formula, symmetry, case, functional, remark, result
anatase titanium(IV) oxide, "I4₁/amd, No. 141", "titanium vacancy defect (VTi), net spin 2 μB at charge 0 and 1 μB at charge -1, in a metastable form at charge 0", DFT-HSE06, one charge is never the lowest (negative U); one vibration describes it poorly; from an extrapolated curve; such values missed their lab check, "Huang–Rhys factor on the q = 0 potential energy surface, starting from the q = -1 structure 71"
F-terminated diamond(111) with a single F on every uppermost C atom, -, "etch step (*C)3CF + HF(g) → (*C)2CF2 + *CH (HF breaking the C-C back bond), 0.88 nm² cell", r²SCAN+rVV10, charges from the smooth valence density, sum of the Bader charges of the atoms from the gas phase at the TS -0.31 e; total QTAIM charge of the gas-derived atoms with the reaction products adsorbed -0.69 e
CF₃C(O)O(ads) on Ir(100), -, -, r²SCAN+rVV10//rev-vdW-DF2, the same calculation in rev-vdW-DF2 missed its lab check, "reaction energy of formation from gaseous H₂O, CH₄, HF and H₂ 3.77 eV"
gaseous AsMe(NHtBu), -, name: (tert-butylamido)(methyl)arsenic, ωB97M-V//ωB97X-D3(BJ), not checked against measurements, adiabatic ionization potential 6.31 eV
"indium gallium oxide (amorphous, 1 In per 2 Ga)", -, "O atom (bonded to 3 Ga at 1.87 Å), defect-free, quenched sample 7", HSE06 on r²SCAN geometries, such values missed their lab check; a learned potential made the glass, oxygen-17 quadrupolar coupling C_Q 6.52 MHz
niobium interstitial in amorphous Ta₄₀W₃₅Si₂₅, -, "relaxed from the largest voids, mean over sites", PBEsol on r²SCAN geometries, the same calculation in r2SCAN missed its lab check; a learned potential made the glass; some hops don't start from their lowest state; the glass settled further at some sites; single hops understate the barrier to diffusion, "lowest barrier for a single hop 1.93 eV; solution energy at the saddle point of the lowest-barrier hop, relative to bulk Nb 3.14 eV"
interstitially dissolved O in the subsurface region of RuAl(110) terminated by Al and Ru, -, "the most weakly bound atom of an adsorbed layer of 10.5 O atoms/nm² (8 per cell), with the others left on the surface, most stable site 2.15 to 4.3 Å deep", rev-vdW-DF2, -, largest atomic displacement in the host lattice caused by all the cell's oxygen atoms together 0.51 Å; substrate deformation energy per supercell caused by all its O atoms 2.05 eV
oxidation of the Si–Si bond in the silicon cluster model Si(SiH₃)(OH)₂-SiH₃ by HO₂⁻ in aqueous solution, -, "1 further explicit water, etchant at 1 mol/L, multistep oxidation", PBE0-D3(BJ)/SMD//B3LYP-D4, "this method missed its lab check; rough, as its top isn't a saddle; with so few waters the barrier may be far off", ΔG‡ at 25 °C (maximum rise in G from the reactants or any prior minimum) 30.5 kJ/mol; lg(k/s⁻¹) per bond from Eyring theory at 25 °C and c(etchant) = 1 mol/L 7.5
C on the Si site at the (011) twin boundary in C54 TiSi₂, -, "one solute atom per 1.13 nm², with a the shortest axis and c the longest", DFT-r2SCAN, not checked against measurements; the fracture surfaces are metastable, "free-surface segregation energy from its most stable form, off the lattice sites beside an empty Si site, in bulk TiSi2 (negative if bound) (solute at its most stable site on either fracture surface) -2.54 eV"
interstitial oxygen near the interface between amorphous ZrO₂ and the underlying amorphous Al₂O₃, -, "2.6 Å into the amorphous Al2O3 from interface 2, bonded to 2 Al + 1 O at charge +2, bonded to 3 Al at charge -2", DFT-HSE06, one site in one model, "net spin magnetic moment in charge state 0 0.00 μB; nearest-neighbor distance of the O atom, to O, charge state 0 1.470 Å; q_IAO(O), charge state 0 -0.46 e"
Nb4N3, I4/mmm, "Ta migration by the vacancy mechanism, on Nb's site, paired with a vacancy of Nb", DFT-r2SCAN, not checked against measurements, "Eb(solute–vacancy), with Eb > 0 for attraction 0.07 eV"
Ru (elemental ruthenium), "P6₃/mmc, No. 194", "(0001) cleavage through a layer of substitutional Co on Ru sites, 5.26 Co per nm² or 1 per 3 primitive cells of the plane, neutral cell, cut between atomic planes 2.13 Å apart, with Co on the relaxed surface after cleaving", DFT-r2SCAN, -, vacuum work function (of the face with Co) 4.8 eV
a-Ta₃N₅, -, "reaction Ta-N + H2S → Ta-SH + H-N of one molecule with one Ta-N bond, at one 2.09 Å bond picked as typical, with the attacked Ta bonded to 5 N, and the leaving N to 4 Ta at angles of 97°, 99° and 148° to the bond", r²SCAN on r²SCAN+rVV10 geometries, the same calculation in r2SCAN+rVV10 missed its lab check on reaction energies; a learned potential made the glass; other bonds change too; the search is unsure in glasses with a metal; the attacked bond doesn't fully break, product-state energy with the free molecule plus empty glass as the zero of energy (negative = more stable) 1.81 eV
sinoite (disilicon dinitride oxide), -, "oxygen-nitrogen pair (ON–NO), in its lowest form at each charge", DFT-r2SCAN, the supercell may bias an open shell's anisotropy; not checked against measurements, "lowest principal value of the defect elastic dipole, q = +1, Fermi energy at the valence-band maximum (expansion positive) -4.1 eV; intermediate principal component of the defect elastic dipole in charge state +1, Fermi energy at the valence-band maximum, positive for a defect that expands the host -2.0 eV; highest principal component of the elastic dipole tensor, P_max (charge state +1, Fermi level at the valence band maximum, positive for expansion of the host) 1.7 eV"
"gallium zinc oxide (amorphous, 2 Ga per 1 Zn)", -, "Ga atom (bonded to 4 O; 3.21 Å from the defect) at an O vacancy with one H 3.6 Å away (charge -1; as H on metal; the missing O was bonded to 2 Ga and 1 Zn; the metals nearest to the vacant site are Ga at 1.5 Å, Ga at 1.6 Å, Zn at 2.1 Å, Ga at 3.2 Å and Ga at 3.2 Å)", HSE06 on r²SCAN geometries, "such values missed their lab check; a learned potential made the glass; metals trap two of the electrons; includes a lasting rearrangement of the glass; the sign means little, as η is near 1", ⁷¹Ga quadrupolar coupling constant C_Q -15.8 MHz
"hydroxylated α-Al2O3(0001), with 15.3 bridging OH per nm²", -, "reaction O-H* + O-Mg(OH)* → (O)2Mg* + H2O (condensation; following O-H* + MgCp2 → O-Mg(C5H5)* + CpH and then O-Mg(C5H5)* + H2O → O-Mg(OH)* + CpH; the grafted Mg is bonded to one O and two OH of the surface), 1.37 nm² cell", r²SCAN+rVV10, -, "highest occupied level of the slab relative to the vacuum level after the reaction and removal of any gaseous product -5.29 eV; slab ε_LUMO referenced to the vacuum level (after the step, any evolved gas removed) -0.69 eV; change in slab dipole per cell along the outward normal from before to after the step, once any volatile product has left 0.37 e Å"